Computed values

- BaMgSnSe4 (I-4): r²SCAN+rVV10 average electron effective mass 0.58 m0
- Na2Sr2PbO5 (P-1): r2SCAN mean atomic volume 14.8 Å³ per atom